We ran HSE06 on a neutral vacant Ni site (site 1 of 2) in D022 MoNi3 (36-atom simulation cell) and found that its average DOS within approximately ±0.4 eV of the Fermi level is 0.524 states/eV per atom. When the Sc-Ti-In compound Sc4TiIn5 [P4/mmm] is calculated with HSE06, the magnetic moment per atom is 0.34 μB per atom.